r2SCAN on HSE06 geometries gives hydrogen in an interstitial position paired with interstitial oxygen in cubic In₂O₃ (charge 0, spin 1/2, about C1 symmetry, nucleus: In with 6 O at 2.13 to 2.21 Å, 2.13 Å from the atom with the most spin) (remark: this charge is never the stable one; the isotropic part lacks core polarization) a ¹¹⁵In isotropic hyperfine constant of -135 MHz and an axial component of the ¹¹⁵In hyperfine tensor, (A∥ − a_iso)/2 of 1.36 MHz.
PBEsol on HSE06 geometries predicts that fluorine in an interstitial position paired with fluorine in an interstitial position in InGaZnO₄ (No. 10) (Ga and Zn ordered in rows, charge -1, spin 1/2, about Cs symmetry, nucleus: In with 6 O at 2.14 to 2.24 Å, 3.12 Å from the atom with the most spin) (remark: this charge is never the stable one; the isotropic part lacks core polarization) has a ¹¹⁵In isotropic hyperfine constant of -8.55 MHz and an axial component of the ¹¹⁵In hyperfine tensor, (A∥ − a_iso)/2 of -0.20 MHz.